Computed values

At the DD-PBE0 on HSE06 geometries level, the V_Si–V_O complex in tetragonal Hf1 O4 Si1 [I4₁/amd, no. 141] (charge -3, spin 1/2, about Cs symmetry, nucleus: Si with 4 O at 1.63 Å, 2.93 Å from the atom with the most spin) (remark: the isotropic part lacks core polarization) shows an isotropic ²⁹Si hyperfine coupling a of -47.4 MHz and an axial ²⁹Si hyperfine coupling b (A∥ = a + 2b) of -0.88 MHz. At the HSE06-D3(BJ)//r2SCAN+rVV10 level, the reaction Ge-H* + MoO2Cl2 → Ge-MoO2Cl* + HCl (ligand exchange on a hydrogen-ended surface) on germanium (100)-(2×1) surface, dimer dangling bonds each saturated by one H (1.28 nm² surface cell) (remark: not checked against measurements) shows an activation barrier (from the adsorbed state) of 1.07 eV, a transition-state energy (relative to the separated reactants) of 0.39 eV, a reverse barrier (from the adsorbed products) of 0.54 eV and an overall barrier (largest rise from any state to a later one, desorption included) of 1.07 eV.